DFT results

With r²SCAN, we obtain for monoclinic H2CdF4 [#12] (at 5 gigapascals) a volume of 9.5 Å³/atom.